DFT results

Compound & Symmetry & System & Method & Remark & Result \\
\hline
GaP & No. 216 & decohesion between adjacent (110) planes, separated between two adjacent mixed Ga–P layers, originally 1.93 Å apart & r2SCAN meta-GGA & - & rigid separation energy (at a rigid opening of 0.15 Å) 0.084 J/m²; rigid separation energy (at a rigid opening of 0.3 Å) 0.284 J/m²; rigid separation energy (at a rigid opening of 0.45 Å) 0.549 J/m²; rigid separation energy (at a rigid opening of 0.6 Å) 0.842 J/m²; rigid separation energy (at a rigid opening of 0.8 Å) 1.235 J/m²; rigid separation energy (at a rigid opening of 1.05 Å) 1.679 J/m² \\
Pt$_{2}$Si & No. 139 & decohesion between adjacent (100) planes, separated between two adjacent mixed Pt–Si layers, originally 1.97 Å apart & r2SCAN meta-GGA & - & rigid separation energy (at a rigid opening of 0.15 Å) 0.144 J/m²; rigid separation energy (at a rigid opening of 0.3 Å) 0.483 J/m²; rigid separation energy (at a rigid opening of 0.45 Å) 0.911 J/m²; rigid separation energy (at a rigid opening of 0.6 Å) 1.348 J/m²; rigid separation energy (at a rigid opening of 0.8 Å) 1.864 J/m²; rigid separation energy (at a rigid opening of 1.05 Å) 2.371 J/m² \\
AlN & No. 186 & decohesion between adjacent (10$\bar{1}$0) planes, wurtzite, cleaved across the 1.79 Å interlayer spacing, mixed Al/N termination on both faces & r2SCAN meta-GGA & - & rigid separation energy (at a rigid opening of 0.15 Å) 0.240 J/m²; rigid separation energy (at a rigid opening of 0.3 Å) 0.777 J/m²; rigid separation energy (at a rigid opening of 0.45 Å) 1.426 J/m²; rigid separation energy (at a rigid opening of 0.6 Å) 2.089 J/m²; rigid separation energy (at a rigid opening of 0.8 Å) 2.908 J/m²; rigid separation energy (at a rigid opening of 1.05 Å) 3.763 J/m² \\
Al & No. 225 & decohesion at a (111) layer of silver atoms substituting for aluminum, Ag areal density 3.63 nm⁻², i.e. 1 per 4 in-plane primitive cells, uncharged cell, interlayer spacing 2.30 Å at the cut & r2SCAN meta-GGA & - & rigid separation energy (at a rigid opening of 0.25 Å) 0.146 J/m²; rigid separation energy (at a rigid opening of 0.45 Å) 0.377 J/m²; rigid separation energy (at a rigid opening of 0.65 Å) 0.619 J/m²; rigid separation energy (at a rigid opening of 0.9 Å) 0.880 J/m²; rigid separation energy (at a rigid opening of 1.4 Å) 1.240 J/m²; rigid separation energy (at a rigid opening of 2.2 Å) 1.522 J/m² \\
Ru & No. 194 & decohesion at a (0001) layer of lithium atoms substituting for ruthenium, Li areal density 3.95 nm⁻², i.e. 1 per 4 in-plane primitive cells, uncharged cell, interlayer spacing 2.13 Å at the cut & r2SCAN meta-GGA & - & rigid separation energy (at a rigid opening of 2.2 Å) 4.688 J/m²; rigid separation energy (rigidly separated, far apart) 5.180 J/m² \\
Be & No. 194 & decohesion between adjacent (11$\bar{2}$0) planes, cleaved between atomic layers spaced 1.13 Å apart & r2SCAN meta-GGA & - & rigid separation energy (at a rigid opening of 0.15 Å) 0.156 J/m²; rigid separation energy (at a rigid opening of 0.3 Å) 0.532 J/m²; rigid separation energy (at a rigid opening of 0.45 Å) 1.021 J/m²; rigid separation energy (at a rigid opening of 0.54 Å) 1.336 J/m²; rigid separation energy (at a rigid opening of 0.6 Å) 1.547 J/m²; rigid separation energy (at a rigid opening of 0.8 Å) 2.218 J/m² \\
Cu & Fm-3m & cleavage on the (311) plane, cut between atomic planes 1.08 Å apart & r2SCAN meta-GGA & - & rigid separation energy (at a rigid opening of 1.4 Å) 2.532 J/m²; rigid separation energy (at a rigid opening of 1.9 Å) 3.090 J/m²; rigid separation energy (at a rigid opening of 2.6 Å) 3.506 J/m²; rigid separation energy (at a rigid opening of 3.6 Å) 3.725 J/m²; rigid separation energy (rigidly separated, far apart) 3.806 J/m² \\
TiC & No. 225 & decohesion between adjacent (311) planes, fracture surfaces ending in C and Ti layers respectively, originally 0.65 Å apart & r2SCAN meta-GGA & r2SCAN probably overstates the clean faces' magnetism & rigid separation energy (at a rigid opening of 1.4 Å) 5.838 J/m²; rigid separation energy (at a rigid opening of 1.9 Å) 7.154 J/m²; rigid separation energy (at a rigid opening of 2.6 Å) 8.091 J/m²; rigid separation energy (at a rigid opening of 3.6 Å) 8.588 J/m²; rigid separation energy (rigidly separated, far apart) 8.867 J/m² \\
AlRu & No. 221 & decohesion between adjacent (110) planes, separated between two adjacent mixed Ru–Al layers, originally 2.11 Å apart & r2SCAN meta-GGA & r2SCAN probably overstates the clean faces' magnetism & rigid separation energy (at a rigid opening of 0.15 Å) 0.156 J/m²; rigid separation energy (at a rigid opening of 0.3 Å) 0.533 J/m²; rigid separation energy (at a rigid opening of 0.45 Å) 1.023 J/m²; rigid separation energy (at a rigid opening of 0.55 Å) 1.374 J/m²; rigid separation energy (at a rigid opening of 0.6 Å) 1.550 J/m²; rigid separation energy (at a rigid opening of 0.8 Å) 2.212 J/m² \\
Ir & No. 225 & decohesion between adjacent (311) planes, cleaved between atomic layers spaced 1.16 Å apart & r2SCAN meta-GGA & - & rigid separation energy (at a rigid opening of 0.15 Å) 0.210 J/m²; rigid separation energy (at a rigid opening of 0.3 Å) 0.695 J/m²; rigid separation energy (at a rigid opening of 0.45 Å) 1.293 J/m²; rigid separation energy (at a rigid opening of 0.5 Å) 1.501 J/m²; rigid separation energy (at a rigid opening of 0.6 Å) 1.914 J/m²; rigid separation energy (at a rigid opening of 0.8 Å) 2.706 J/m² \\
Rh & No. 225 & (111) cleavage with H occupying interstitial sites on the fracture plane, H areal density 4.0 nm⁻², i.e. 1 per 4 in-plane primitive cells, uncharged cell, interlayer spacing 2.19 Å at the cut & r2SCAN meta-GGA & - & rigid separation energy (at a rigid opening of 0.25 Å) 0.424 J/m²; rigid separation energy (at a rigid opening of 0.45 Å) 1.030 J/m²; rigid separation energy (at a rigid opening of 0.65 Å) 1.649 J/m²; rigid separation energy (at a rigid opening of 0.9 Å) 2.322 J/m²; rigid separation energy (at a rigid opening of 1.4 Å) 3.235 J/m²; rigid separation energy (at a rigid opening of 2.2 Å) 3.852 J/m² \\
Ga2O3 & C2/m & cleavage on the (100) plane, β-gallia-type structure, axes b < c < a, β = 104°, cut between atomic planes 1.83 Å apart, with O outermost on both sides & r2SCAN meta-GGA & - & rigid separation energy (at a rigid opening of 1.05 Å) 1.289 J/m²; rigid separation energy (at a rigid opening of 1.4 Å) 1.509 J/m²; rigid separation energy (at a rigid opening of 1.9 Å) 1.676 J/m²; rigid separation energy (at a rigid opening of 2.6 Å) 1.769 J/m²; rigid separation energy (at a rigid opening of 3.6 Å) 1.805 J/m²; rigid separation energy (rigidly separated, far apart) 1.817 J/m² \\
Si & No. 227 & decohesion at a (100) layer of phosphorus atoms substituting for silicon, P areal density 1.69 nm⁻², i.e. 1 per 4 in-plane primitive cells, uncharged cell, interlayer spacing 1.36 Å at the cut & r2SCAN meta-GGA & - & rigid separation energy (rigidly separated, far apart) 4.388 J/m² \\
CoSi$_{2}$ & No. 225 & decohesion between adjacent (111) planes, CaF2 prototype, two Si-terminated surfaces, initial interplanar distance 1.53 Å at the cleavage plane & r2SCAN meta-GGA & - & rigid separation energy (at a rigid opening of 0.15 Å) 0.166 J/m²; rigid separation energy (at a rigid opening of 0.3 Å) 0.543 J/m²; rigid separation energy (at a rigid opening of 0.45 Å) 1.004 J/m²; rigid separation energy (at a rigid opening of 0.6 Å) 1.466 J/m²; rigid separation energy (at a rigid opening of 0.8 Å) 2.018 J/m²; rigid separation energy (at a rigid opening of 1.05 Å) 2.556 J/m² \\
HfN & Fm-3m & cleavage on the (110) plane, cut between atomic planes 1.60 Å apart, with Hf and N outermost on both sides & r2SCAN meta-GGA & r2SCAN probably overstates the clean faces' magnetism & rigid separation energy (at a rigid opening of 0.15 Å) 0.195 J/m²; rigid separation energy (at a rigid opening of 0.3 Å) 0.665 J/m²; rigid separation energy (at a rigid opening of 0.45 Å) 1.274 J/m²; rigid separation energy (at a rigid opening of 0.55 Å) 1.710 J/m²; rigid separation energy (at a rigid opening of 0.6 Å) 1.928 J/m²; rigid separation energy (at a rigid opening of 0.8 Å) 2.772 J/m² \\
Al$_{2}$O$_{3}$ & No. 167 & decohesion between adjacent (01$\bar{1}$2) planes, corundum structure, cleaved between layers 1.35 Å apart, both surfaces O-terminated & r2SCAN meta-GGA & - & rigid separation energy (at a rigid opening of 0.15 Å) 0.253 J/m²; rigid separation energy (at a rigid opening of 0.3 Å) 0.801 J/m²; rigid separation energy (at a rigid opening of 0.41 Å) 1.268 J/m²; rigid separation energy (at a rigid opening of 0.45 Å) 1.440 J/m²; rigid separation energy (at a rigid opening of 0.6 Å) 2.064 J/m²; rigid separation energy (at a rigid opening of 0.8 Å) 2.792 J/m² \\